With r2SCAN, we obtain for NiCoSe$_{2}$ (P$\bar{3}$m1) an atomic volume of 16.6 Å3/atom.